{"compound": "bixbyite indium oxide", "system": "(Mg_In–Si_In) defect complex, charge +1, spin 1/2, on the In site with 6 O at a mean 2.18 Å and the In site with 6 O at a mean 2.19 Å, about C1 symmetry, nucleus: Si with 4 O at 1.66 to 1.70 Å, part of the defect, 2.81 Å from the atom with the most spin", "method": "HSE06", "remark": "a lower, rearranged state exists", "net spin on the atom (in its Voronoi cell) [electrons]": -0.005, "net p spin on the atom (in its PAW sphere) [electrons]": -0.002, "net d spin on the atom (in its PAW sphere) [electrons]": -0.001}
{"compound": "amorphous In-Ga-Zn oxide (In:Ga:Zn = 2:3:1)", "system": "O atom (bonded to 2 In and 2 Ga; 2.66 Å from the defect) at an O vacancy (charge 0; the missing O was bonded to 1 In and 2 Ga; nearest metals In at 1.3 Å, Ga at 1.8 Å, Ga at 2.4 Å, In at 3.3 Å and Zn at 3.5 Å)", "method": "HSE06 on r2SCAN geometries", "remark": "such values missed their lab check; a learned potential made the glass; the sign means little, as η is near 1", "quadrupole coupling C_Q of ¹⁷O [MHz]": -2.70}
{"compound": "monoclinic hafnium oxide", "space_group": "P21/c", "system": "(Sc_Hf–H_i) defect complex, most stable configuration of each charge state", "method": "r²SCAN", "remark": "the pair may not be bound; not checked against measurements", "transition level above valence band (0/-2) [eV]": 3.56, "pressure coefficient of the transition level's height above the valence band (0/-2) [meV/GPa]": 20, "pressure coefficient of the transition level's depth below the conduction band (0/-2) [meV/GPa]": -14}
{"compound": "H at a subsurface interstitial site of Ru(10-11)", "system": "H coverage 10.6 atoms/nm² (7 per cell), most weakly bound atom at its most stable site 2.15–4.3 Å below the surface, the rest staying adsorbed", "method": "rev-vdW-DF2", "remark": "this method missed its lab check on pure metals", "energy relative to H on the surface [eV]": 0.93}
{"compound": "bare bixbyite Y2O3(111)", "system": "etch step SOCl2(g) → Cl (on 3 Y) + SOCl (on 1 O and 1 Y) (SOCl2 breaking its S-Cl bond), 1.94 nm² cell", "method": "r2SCAN+rVV10", "zero-point correction to the adsorption energy before reaction [eV]": 0.02, "zero-point correction to the reaction energy (from the separated reactants to the product) [eV]": 0.04}
{"compound": "gaseous Pt(MeCp)HMe2⁻", "system": "doublet, rearranged, anion of: hydridodimethyl(methylcyclopentadienyl)platinum", "method": "ωB97X-D3(BJ)", "zero-point energy [eV]": 5.159}
{"compound": "gas-phase ligand exchange Ti(N(CH3)2)3Cp + AlCl3 → Ti(N(CH3)2)2CpCl + Al(N(CH3)2)Cl2", "method": "ωB97X-D3(BJ)", "activation entropy at 298 K and 1 bar (from separated reactants, singlet path) [J/(mol K)]": -224.8, "zero-point contribution to the activation enthalpy (from separated reactants, singlet path) [kJ/mol]": 11.5}
{"compound": "amorphous In-Ga-Zn oxide (In:Ga:Zn = 1:4:1)", "system": "O atom (bonded to 2 In and 1 Ga at 1.89 to 2.12 Å), defect-free, quenched sample 3", "method": "r2SCAN with semicore states", "remark": "such values missed their lab check; a learned potential made the glass", "quadrupole coupling C_Q of ¹⁷O [MHz]": 4.59}